1. reaction Rh(EtCp)(chd)* → Rh(cyclo[CH2CHCHCHCHCH])(EtCp)* + H* on Rh(211) precovered with 7.9 NH per nm², 1.78 nm² cell, chd: 1,3-cyclohexadiene: rev-vdW-DF2 breaking C-H bond distance at the TS 1.95 Å, TS imaginary mode frequency with a frozen slab (absolute value) 104 cm-1, total net Bader charge of the adsorbed species in the TS geometry -0.12 e, ΔZPE‡ (forward) -0.16 eV